hexagonal Ti<sub>4</sub>GeC<sub>2</sub>P in P-6m2, uniaxial ε_[11-20] = +1%, ε<sub>⊥</sub> = 0 / MS-B86bl / density of states within about 0.2 eV of the Fermi level 0.378 states/eV per atom
monoclinic TiNb<sub>4</sub>N<sub>5</sub> in C2/m / DFT (PBEsol) / density of states within about 0.2 eV of the Fermi level 0.414 states/eV per atom
ZrFePt4 in F-43m / DFT (PBEsol) / density of states within about 0.2 eV of the Fermi level 1.036 states/eV per atom / spin polarisation near the Fermi level -65.01 % / largest spin moment on one atom 3.033 μB
TaTiS<sub>2</sub>Se<sub>2</sub>, sheet / DFT (LDA) / density of states within about 0.2 eV of the Fermi level 0.794 states/eV per atom / largest spin moment on one atom 0.000 μB
orthorhombic GeS in Imma / vdW-DF-cx / density of states within about 0.2 eV of the Fermi level 0.096 states/eV per atom
tetragonal Mn<sub>4</sub>FePtCo<sub>4</sub> in P4mm / hybrid DFT (HSE06) (remark: doubtful: the cell isn't fully relaxed) / density of states within about 0.2 eV of the Fermi level 0.447 states/eV per atom / spin polarisation near the Fermi level -50.53 % / largest spin moment on one atom 3.858 μB
orthorhombic RhAuCu<sub>4</sub> in Pmmm / DFT (LDA) / density of states within about 0.2 eV of the Fermi level 0.705 states/eV per atom
NpIr2Si2 in P4/nmm, +0.75% uniaxial strain along [001] / vdW-DF-cx (remark: not the ground state) / density of states within about 0.2 eV of the Fermi level 1.739 states/eV per atom / spin polarisation near the Fermi level 72.20 % / largest spin moment on one atom 3.375 μB
tetragonal Cr<sub>3</sub>Pt<sub>5</sub> in P4/mmm / hybrid DFT (HSE06) / density of states within about 0.2 eV of the Fermi level 0.548 states/eV per atom / spin polarisation near the Fermi level 46.46 % / largest spin moment on one atom 3.522 μB
tetragonal YGaSnSi in P4/mmm, under biaxial strain of +1% in the (110) plane / HISS (remark: doubtful) / density of states within about 0.2 eV of the Fermi level 0.289 states/eV per atom
Rb2In2PbSn in P4mm / TM (remark: doubtful) / density of states within about 0.2 eV of the Fermi level 0.207 states/eV per atom
orthorhombic WAu<sub>3</sub> in Pmmn, uniaxial ε_[010] = +1.5%, ε<sub>⊥</sub> = 0 / hybrid DFT (HSE06) / density of states within about 0.2 eV of the Fermi level 0.808 states/eV per atom / energy relative to the unstrained cell 2.652 meV/atom / uniaxial stress, positive in tension 3.263 GPa
Sn2ZrS4Te2 in P-3m1, -2.25% uniaxial strain along [11-20], other dimensions held / hybrid DFT (HSE06) / density of states within about 0.2 eV of the Fermi level 0.194 states/eV per atom
hexagonal TmAuGe in P6<sub>3</sub>mc / DFT (PBEsol) (remark: doubtful) / density of states within about 0.2 eV of the Fermi level 3.181 states/eV per atom
orthorhombic Cd<sub>3</sub>BaO<sub>4</sub> in Cmmm / DFT (r2SCAN) / density of states within about 0.2 eV of the Fermi level 0.075 states/eV per atom
tetragonal TaOF<sub>2</sub> in P4/mmm / LAK / density of states within about 0.2 eV of the Fermi level 0.461 states/eV per atom / mean Fermi velocity 4.326 10⁵ m/s